Formula  System  Theory  Remark  Ec − ε(+2/0) [eV]  ε(+2/0) − Ev [eV]
defect of charge +2 consisting of holes self-trapped as a peroxide in an amorphous oxide of indium, gallium and zinc in the atomic ratio 1:1:4  on atoms near (within a few Å of) an O site of the highest valence state, which started with Zn bonds of 1.90, 2.00, 2.04 and 2.05 Å  DFT (r2SCAN)  a learned potential made the glass; not checked against measurements, and a related check on crystals missed; one site in one model; includes a lasting rearrangement of the glass; the holes would rather be in the valence band  1.42  -0.21